DFT results

* beta-As$_2$Te$_3$ in R$\bar{3}$m, no. 166, freestanding sheet, 2-layer slab: PBEsol+D3 electron effective mass m* 0.05 m_e
* Ta4Ti3C7 in R3m, Hf substituting for Ti (site 2 of 3), 16.7% Hf: SG4 density of states N(E) averaged over approximately E$_F$ ± 0.4 eV 0.288 states/eV per atom